chalcopyrite copper gallium selenide by HSE06 => theoretical least direct gap 1.41 eV, theoretical band gap with spin-orbit coupling 1.34 eV [measured: band gap 1.7 eV (chalcopyrite, direct), band gap 1.68 eV (chalcopyrite, 300 K)]
RuScSr2O6 [C2/m, monoclinic] by HSE06 => theoretical least direct gap 2.27 eV
Sc2CaTe4 [R-3m, rhombohedral] by HSE06 => theoretical least direct gap 2.36 eV, theoretical band gap with spin-orbit coupling 1.31 eV
TiLa2O5 [Pnma, orthorhombic] by HSE06 => theoretical least direct gap 5.26 eV